cesium auride (100) with an aluminum nitride (10-10) overlayer by r²SCAN+rVV10 => separation work 1.12 J/m^2, shortest nearest-neighbor distance across the interface 2.55 Å, potential step due to the interface dipole 0.433 eV
cadmium telluride (111)B with a Mg4Ta2O9(0001) overlayer by r²SCAN+rVV10 => separation work 0.753 J/m^2, shortest nearest-neighbor distance across the interface 2.23 Å, potential step due to the interface dipole -0.914 eV
aluminum antimonide (111)B with a selenium(10-10) overlayer by r²SCAN+rVV10 => separation work 0.880 J/m^2, shortest nearest-neighbor distance across the interface 2.37 Å, potential step due to the interface dipole 0.618 eV
barium stannate (110) with a tin selenide (010) (Cmcm) overlayer, coincidence cell 3 by r²SCAN+rVV10 => separation work 0.785 J/m^2, shortest nearest-neighbor distance across the interface 2.09 Å, potential step due to the interface dipole -0.0893 eV
tungsten diselenide (0001) with an orthorhombic perovskite barium titanate (100) overlayer, coincidence cell 2 by r²SCAN+rVV10 => separation work 0.455 J/m^2, shortest nearest-neighbor distance across the interface 2.95 Å, potential step due to the interface dipole 0.358 eV
aluminum antimonide (110) with a zinc gallate (110) overlayer by r²SCAN+rVV10 => separation work 1.51 J/m^2, shortest nearest-neighbor distance across the interface 1.79 Å, potential step due to the interface dipole 0.0239 eV
hexagonal lanthanum(0001) with a Cu3Al(001) overlayer by r²SCAN+rVV10 => separation work 2.67 J/m^2, shortest nearest-neighbor distance across the interface 2.72 Å, work function difference (Cu3Al minus La) 1.40 eV
NaTmS2(10-14) with a fcc cobalt(100) overlayer by r²SCAN+rVV10 (remark: this method failed a lab check: work of separation) => separation work 1.26 J/m^2
gold(100) with a platinum(100) overlayer, coincidence cell 4 by r²SCAN+rVV10 => separation work 3.16 J/m^2, shortest nearest-neighbor distance across the interface 2.63 Å, work function difference (Pt minus Au) 0.648 eV
Pnna GeAsSe(001) on C2/c BiVO4(010), fit 2 by r²SCAN+rVV10 => separation work 0.361 J/m^2, shortest nearest-neighbor distance across the interface 2.94 Å, potential step due to the interface dipole -0.438 eV
copper(111) with a Cu3Al(100) overlayer by r²SCAN+rVV10 => separation work 3.57 J/m^2, shortest nearest-neighbor distance across the interface 2.53 Å, work function difference (Cu3Al minus Cu) -0.0858 eV
copper(100) with a Hf5Si3(0001) overlayer, coincidence cell 4 by r²SCAN+rVV10 => separation work 3.85 J/m^2, shortest nearest-neighbor distance across the interface 2.27 Å, work function difference (Hf5Si3 minus Cu) -1.46 eV